DFT results

3C-SiC (F-43m), Be on Si's site, charge -1, 1 unpaired electron
functional: PBEsol
remark: its small supercell probably lowers the symmetry; from a small supercell, whose images affect the defect strongly; sensitive to a small gap between the defect's levels
on-site force constant of Be along the softest direction: 5.8 eV/Å²
on-site force constant of Be along the intermediate principal axis: 9.7 eV/Å²
on-site force constant of Be along the stiffest direction: 11.5 eV/Å²

ZnInGaO4 (R3m), Be on Ga's site, ordered model, charge -1
functional: HSE06
remark: its small supercell probably lowers the symmetry
on-site force constant of Be along the softest direction: 9.3 eV/Å²
on-site force constant of Be along the intermediate principal axis: 9.3 eV/Å²
on-site force constant of Be along the stiffest direction: 14.2 eV/Å²

beta-Ga₂O₃, substitutional Be on the Ga site (BeGa), tetrahedral gallium position, defect charge -1
functional: PBEsol
on-site force constant of Be along the softest direction: 7.4 eV/Å²
on-site force constant of Be along the intermediate principal axis: 12.2 eV/Å²
on-site force constant of Be along the stiffest direction: 15.4 eV/Å²

zincblende InP, substitutional Be on the In site (BeIn), q = -1
functional: HSE06
isotropic on-site force constant of Be: 6.0 eV/Å²